Crystal; Symmetry; Case; Method; CBM depth below vacuum [eV]
MoO₆SnSr (11-20); P312; 10.7 Å film; PBE; 5.3
C₂SiTi (11-20); P3m1; 9.7 Å film; PBEsol; 3.4